{"formula": "Si(100)-(2×1), with one NH2 and one H on each dimer, and every NH2 on the same side of the row", "case": "In atom (bonded to 3 C, and to N of the surface) of intact adsorbed InMe3, coverage 0.85 per nm²", "xc": "HSE06 ΔSCF on r2SCAN+rVV10 geometries", "remark": "its lab check passed, but had no case like this; its calibration, in a metal, may not carry over", "In 3d5/2 core-electron binding energy (CEBE) from the adsorbate-free substrate's vacuum level on a scale anchored to one measured line [eV]": 447.83}
{"formula": "free-standing (011) slab of polar orthorhombic (Pca21) Hf0.5Zr0.5O2 with 8 cation layers", "case": "polar axis c, Hf and Zr in alternate planes, with 1 × (O replaced by N on the positive face and O replaced by F on the negative face) per 37 Å² cell", "xc": "one-shot HSE06 on r2SCAN+rVV10 orbitals and geometries", "remark": "not checked against measurements; the k-mesh can miss a band edge", "ionization potential (IP) on the positive-polarization side [eV]": 6.64, "IP (P⁻ surface) [eV]": 6.82, "electron affinity of the positive polar surface [eV]": 1.63, "χ (P⁻ surface) [eV]": 1.81, "computed band gap (counting any surface states) [eV]": 5.01}
{"formula": "(110) surface of molybdenum with a 2×1 superstructure of oxygen in threefold hollows at half-monolayer coverage", "case": "F atom (bonded to Mo, and to 2 Mo of the surface; one of 2 alike) of intact adsorbed MoF6, 0.89 nm⁻² coverage", "xc": "RPBE ΔSCF on r2SCAN+rVV10 geometries", "remark": "not checked against measurements; partly dissociated, with a bond stretched by over 18%; at best metastable, as a reacted form is lower; a bond of the surface opens", "F 1s binding energy shift relative to F bonded to Mo in gas-phase MoF6 (work function of the adsorbate-free surface added) [eV]": -3.40}
{"formula": "single carbon adatom on the clean (001) face of tetragonal W2N isostructural with β-Mo2N", "xc": "rev-vdW-DF2", "remark": "the adatom is metastable, as it's lower once it enters or rearranges the surface; the surface is metastable, as it has a lower form", "minimum adatom–W distance in the ground-state adsorption geometry [Å]": 2.11, "h_ad at the global-minimum site (zero at the clean surface's outermost atom) [Å]": 0.34, "Bader charge at the lowest-energy site [e]": -1.34, "magnitude of the Hirshfeld atomic spin population N↑ − N↓ of the adatom at the minimum-energy site [μ_B]": 0.00}
{"formula": "amorphous WO3 with 4.1 OH/nm² (model of the native oxide on W)", "case": "reaction [C4H9S]* + MoCl5 → Cl* + [C4H9S]MoCl4 at a full inhibitor layer of butanethiol (bound by BuSH + OH* → C4H9S* + H2O; 4.1 per nm²), less one molecule per cell,, cell footprint 1.46 nm², gas pressure set to 10 Pa", "xc": "transition-state theory on r2SCAN+rVV10", "remark": "not checked against measurements; from a constrained structure, not a true saddle; one patch of a glass that a learned potential made; with estimated vibrations", "k_B T² d ln k/dT for the reaction from the adsorbed state at 400 °C [eV]": 1.45, "lg(A/s⁻¹) for the forward reaction of the adsorbed reactant, T = 400 °C": 13.2, "log10(k/s⁻¹) from the adsorbed state at 400 °C": 2.4, "log10 of the probability of reaction per gas-surface collision at 400 °C": -5.6}
{"formula": "gaseous RuCl2(CO)4⁺", "case": "doublet, cation of: tetracarbonyldichlororuthenium", "xc": "ωB97X-D3(BJ)", "θ_max(C–Ru–Cl) [degrees]": 166, "chlorine–ruthenium–chlorine angle [degrees]": 65}
{"formula": "polar orthorhombic HfO2 (space group 29) with cation-site Ca at 6.25% and compensating O vacancies on 3.12% of the O sublattice", "case": "unstressed, disorder represented by a single Hf30Ca2O62 quasirandom cell", "xc": "DFT-LDA", "remark": "not checked against measurements", "mean electronic dielectric constant": 5.02}
{"formula": "non-crystalline In–Ga–Zn oxide with [In]:[Ga]:[Zn] = 3:2:1", "case": "O atom (bonded to 2 In and 1 Ga at 1.85 to 2.21 Å), quenched sample no. 2, free of defects", "xc": "HSE06 on r2SCAN geometries", "remark": "such values missed their lab check; a learned potential made the glass", "NQCC C_Q for ¹⁷O [MHz]": 4.43}
{"formula": "pristine Co(0001)", "case": "reaction Ru(EtCp)2 → Ru(EtCp)* + EtCp* (Ru(EtCp)2 = bis(ethylcyclopentadienyl)ruthenium) at a full inhibitor layer of 3-hexyne (bound by hexyne → C6H9* + ½ H2; 3.4 per nm²), less one molecule per cell,, cell footprint 1.47 nm², gas pressure set to 10 Pa", "xc": "transition-state theory on r2SCAN+rVV10", "remark": "not checked against measurements; from a constrained structure, not a true saddle; with estimated vibrations", "lg(A/s⁻¹) for the forward reaction of the adsorbed reactant, T = 250 °C": 13.1, "log10(k/s⁻¹) from the adsorbed state at 250 °C": -13.5}
{"formula": "wurtzite ZnO(0001) surface hydroxylated with 5.6 OH/nm² at bridging sites", "case": "reaction O-H* + SiMe3(NMe2) → O-SiMe3* + HNMe2 (SiMe3(NMe2) = (dimethylamino)trimethylsilane), 1.08 nm² periodic slab model", "xc": "optB88-vdW//r2SCAN+rVV10", "remark": "r2SCAN+rVV10 missed its lab check on barriers; a lower path may exist; the polar slab has an unscreened field", "E_TS − E(separated reactants) [eV]": 0.02}
{"formula": "wurtzite AlN", "sg": "P63mc", "case": "interstitial Fe, neutral, 2 unpaired electrons, averaged over directions", "xc": "HSE06 (partly with r2SCAN force constants) + T-matrix and Boltzmann transport", "remark": "the same calculation in r2SCAN missed its lab check; leaves out scattering by the defect's spin or reorientation", "κ_lat(300 K) at a defect concentration of 1×10¹⁷ cm⁻³ [W/(m·K)]": 339, "k_L (300 K, defect conc. 1e18 cm⁻³) [W/(m·K)]": 330, "300 K lattice thermal conductivity at a defect density of 1E19 cm-3 [W/(m·K)]": 274, "phononic thermal conductivity at 300 K with 1 × 10²⁰ defects per cubic centimeter [W/(m·K)]": 143, "κ_lat(300 K) at a defect concentration of 1×10²¹ cm⁻³ [W/(m·K)]": 48.2}
{"formula": "gaseous HfOF", "case": "name: fluorooxohafnium", "xc": "ωB97M-V//ωB97X-D3(BJ)", "E(cation, optimized) − E(cation, neutral geometry) [eV]": -0.12, "E(anion//anion) − E(anion//neutral) [eV]": -0.03}
{"formula": "single Mo adatom on W(110) with 0.25 ML Sn substituted into the top layer", "xc": "transition-state theory on RPBE with r2SCAN+rVV10's prefactor", "remark": "not checked against measurements; the added element's arrangement is assumed; the prefactor is assumed, and may be tenfold off", "Γ_ex per path for adatom exchange with a surface atom at 25 °C [s⁻¹]": 3.2e-19, "Γ_ex per path for adatom exchange with a surface atom at 100 °C [s⁻¹]": 5.6e-13, "Γ_ex per path for adatom exchange with a surface atom at 250 °C [s⁻¹]": 7.5e-06, "Γ_ex per path for adatom exchange with a surface atom at 400 °C [s⁻¹]": 0.067}
{"formula": "reaction Sc(cyclo[CCHCHCHCH])* → Sc* + cyclo[CCHCHCHCH]* on Al/Sc-terminated Al3Sc(111) precovered with 13.8 Al per nm²", "case": "periodic surface cell of 1.16 square nanometres", "xc": "harmonic transition-state theory on RPBE//rev-vdW-DF2", "remark": "DFT didn't follow the whole path", "log10 k_b (s⁻¹ per site, unit coverages) at 300 °C": 9.8}
{"formula": "non-crystalline In–Ga–Zn oxide with [In]:[Ga]:[Zn] = 1:3:6", "case": "Zn atom (bonded to 5 O at 1.94 to 2.28 Å), quenched sample no. 2, free of defects", "xc": "HSE06 on r2SCAN geometries", "remark": "such values missed their lab check; a learned potential made the glass", "C_Q(⁶⁷Zn) [MHz]": 22.0}
{"formula": "conversion of adsorbed RhCl(CO)2 and adsorbed hydrogen into adsorbed Rh(CO)2 and adsorbed HCl on Rh(111)", "xc": "optB88-vdW//rev-vdW-DF2", "remark": "this method puts whole depositions too far uphill", "reaction energy E_rxn, non-interacting separate adsorbates [eV]": 1.28}
{"formula": "(0001) surface of β-Si3N4 with NH2 and NH coverages of 6.0 and 6.0 nm⁻²", "case": "Hf atom (in C6H19HfN4; bonded to 3 N, and to 2 N of the surface) of the adsorbed product of the step N-Hf(NEtMe)3* + N2H4 → N-Hf(NEtMe)2(NHNH2)* + HNEtMe (earlier: Hf(NEtMe)4 binds at N-H and loses NEtMe as HNEtMe), 0.67 nm⁻² coverage", "xc": "HSE06 ΔSCF on r2SCAN+rVV10 geometries", "remark": "its lab check passed, but had no case like this; its calibration, in a metal, may not carry over; the product may have lower forms; less sure for a transition metal in a compound", "Hf 4f7/2 core-electron binding energy (CEBE) from the adsorbate-free substrate's vacuum level on a scale anchored to one measured line [eV]": 19.14}
{"formula": "unsupported 6-cation-layer Hf0.5Zr0.5O2 (101) slab cleaved from the tetragonal P42/nmc phase", "case": "indexed on a 3.6 × 3.6 × 5.2 Å cell, Hf and Zr in alternate planes, bare, doped with 1 Ti for Hf per 45 Å² cell, dopants in the middle layers", "xc": "r2SCAN+rVV10", "remark": "not checked against measurements", "mean effective co-ordination number of titanium": 4.1, "⟨d_bond⟩ of Ti [Å]": 1.890, "mean Ti Bader charge [e]": 2.31, "average change in bond vectors far from the dopants [Å]": 0.08}
{"formula": "hydroxylated monoclinic ZrO2(-111) with 4.5 bridging OH nm⁻²", "case": "reaction BuSH → SBu* + H* (by S-H scission; BuSH = butanethiol), cell footprint 1.33 nm², gas pressure set to 10 Pa", "xc": "transition-state theory on rev-vdW-DF2//r2SCAN+rVV10", "remark": "this method missed its lab check on sticking probabilities; includes a rearrangement of the surface", "log10(k/s⁻¹) from the adsorbed state at 250 °C": 11.6}
{"formula": "5-layer stack of BN in Ab Ca Ac Ca Ac stacking", "case": "site letters run upward through the stack, cations lowercase and anions uppercase", "xc": "rev-vdW-DF2 with spin-orbit coupling", "remark": "not checked against measurements", "computed band gap [eV]": 4.23}
{"formula": "SiI3 adsorbed on Si-terminated tetragonal WSi2(112)", "xc": "r2SCAN+rVV10//rev-vdW-DF2", "remark": "the same calculation in rev-vdW-DF2 missed its lab check", "formation energy w.r.t. HI(g) + SiH4(g) + H2(g) [eV]": -3.76}
{"formula": "a-InGaZnO4 (low density, 5.53 g/cc)", "case": "Ga atom (bonded to 4 O; 3.93 Å from the defect) at an O vacancy holding one H (charge +1; as H on metal; the missing O was bonded to 1 In and 2 Zn; nearest metals Zn at 1.5 Å, Zn at 1.6 Å, In at 2.5 Å, Ga at 2.9 Å and Zn at 3.4 Å)", "xc": "HSE06 on r2SCAN geometries", "remark": "such values missed their lab check; a learned potential made the glass", "⁷¹Ga quadrupolar coupling constant C_Q [MHz]": -15.9}
{"formula": "zirconium-substituted tetragonal HfO2 (P42/nmc) with a cation doping level of 75% and sequential dopant filling of adjacent cation layers parallel to (100) of the ferroelectric phase", "case": "unstrained Zr24Hf8O64 supercell", "xc": "r2SCAN+rVV10", "average effective coordination number of Zr": 6.7, "mean bond length of zirconium atoms [Å]": 2.154, "average effective coordination number of Hf": 6.7, "mean bond length of hafnium atoms [Å]": 2.146, "average effective coordination number of O": 3.3, "mean bond length of oxygen atoms [Å]": 2.152}
{"formula": "host Zn-O bond close to the interface of an amorphous Al2O3 film on amorphous InGaZn4O7", "case": "0.2 Å into the amorphous Al2O3 from interface 1, total charge 0, reaction: Zn-O + H2O → Zn-OH + H-O", "xc": "HSE06 + transition-state theory with a kT/h prefactor", "remark": "one path at one site in one model; not checked against measurements", "common logarithm of the forward rate coefficient in s⁻¹, with zero-point correction, at 125 °C": -5.2, "common logarithm of the forward rate coefficient in s⁻¹, with zero-point correction, at 400 °C": 2.5, "log10 of the backward rate constant in s⁻¹, including ZPE correction, at 125 °C": -2.9, "log10 of the backward rate constant in s⁻¹, including ZPE correction, at 400 °C": 3.8}